Calculated properties

At the DFT-PBEsol level, CuFeTa2O7 (space group C2) (on the lattice of CuFeV2O7) (remark: doubtful) shows a near-Fermi-level density of states (DOS, window half-width ≈ 0.4 eV) of 0.356 states/eV per atom and a spin polarization P close to the Fermi level of -31.62 %.
At the DFT-PBE level, TaRuCN (space group P4/mmm) shows an atomic volume of 10.5 Å³ per atom.
At the DFT-r2SCAN level, VHfTaC3 (space group P-3m1) (P-3m1 order with 33% unlike pairs) shows a near-Fermi-level density of states (DOS, window half-width ≈ 0.4 eV) of 0.323 states/eV per atom.
At the DFT-PBEsol level, Ag2Ga (space group P-62m) shows a N(EF) of 0.291 states/eV per atom.